compound & symmetry & theory & result \\
\hline
La$_2$BiO$_3$Br$_3$ & P2$_1$/m, No. 11 & r2SCAN meta-GGA & calculated least direct gap 4.24 eV \\
L10 FeNi & P4/mmm & DFT (PBE) & energy of formation -0.1 eV/atom \\
GdPtHg & P$\bar{6}$2m, No. 189 & r2SCAN meta-GGA & net moment 2.5 μB/atom \\
ScNiRhSi$_3$ & I4/mmm, No. 139 & r2SCAN meta-GGA & net moment 0.0 μB/atom \\